Computed values

Calculations on Ge replacing N in Al2NP (P-4m2, No. 115) (1 in every 8 substituted) with WC yield a DOS within ~0.4 eV of EF of 0.108 states/eV per atom.
With DFT (LDA), we obtain for Mn3Fe5 (Pmm2) a DOS within ~0.4 eV of EF of 1.219 states/eV per atom and a max. atomic spin moment ms of 0.047 μB.
Calculations on Sb replacing Ag in RhAgF6 (R-3, No. 148) (1 in every 4 substituted) with vdW-DF2 yield a DOS within ~0.4 eV of EF of 0.609 states/eV per atom, a spin polarization near the Fermi level of -41.65 %, a M_tot per cell of 5.988 μB and a max. atomic spin moment ms of 0.814 μB.
Calculations on neutral interstitial Sr in Sr2AuAl7 (P4mm, No. 99) (40-site supercell) with r²SCAN+SOC yield a DOS within ~0.4 eV of EF of 0.279 states/eV per atom.
Calculations on Cl replacing B in CrB-type TaB (7.14% Cl doping) with DFT (PBEsol) yield a DOS within ~0.4 eV of EF of 0.294 states/eV per atom.
Calculations on In replacing Sb in famatinite-type Cu3SbSe4 (1 in every 4 substituted) with AM05 yield a DOS within ~0.4 eV of EF of 0.429 states/eV per atom.
Calculations on PtCu3 (Pm-3m) with r²SCAN+rVV10 yield a DOS within ~0.4 eV of EF of 0.473 states/eV per atom.
With DFT (r2SCAN), we obtain for neutral antisite Ru on the Cu sublattice in RuCuAl3 (I4mm, No. 107) (25-site supercell) a DOS within ~0.4 eV of EF of 0.209 states/eV per atom.
Calculations on neutral antisite Pt on the Pd sublattice in PtPdAgGa (P4mm, No. 99) (32-site supercell) with DFT (r2SCAN) yield a DOS within ~0.4 eV of EF of 0.249 states/eV per atom.
With hybrid DFT (HSE06), we obtain for the neutral vanadium vacancy in VMoC (P3m1, No. 156) (27-site supercell) a DOS within ~0.4 eV of EF of 0.424 states/eV per atom.
With DFT (r2SCAN), we obtain for Au4Al3 (Fmmm) a DOS within ~0.4 eV of EF of 0.184 states/eV per atom.
With rev-vdW-DF2, we obtain for In substituting for Sn in La3RhAl3Sn2 (P31m) (1 in 6) a DOS within ~0.4 eV of EF of 0.490 states/eV per atom.
Calculations on Ge replacing Si (site 1 of 3) in Zr2Co3Si5 (C2/c, No. 15) (1 in every 20 substituted) with DFT (r2SCAN) yield a DOS within ~0.4 eV of EF of 0.295 states/eV per atom, a spin polarization near the Fermi level of 0.68 %, a M_tot per cell of 1.487 μB and a max. atomic spin moment ms of 0.486 μB.
Calculations on NiAs-type IrSn (P63/mmc) with DFT (r2SCAN) yield a DOS within ~0.4 eV of EF of 0.399 states/eV per atom.
Calculations on Ge replacing In in AuCu4In (F-43m, No. 216) (1 in every 4 substituted) with DFT (LDA) yield a DOS within ~0.4 eV of EF of 0.352 states/eV per atom.
With DFT (PBEsol), we obtain for Y2Cr2CSi2 (C2/m, No. 12) a DOS within ~0.4 eV of EF of 0.493 states/eV per atom.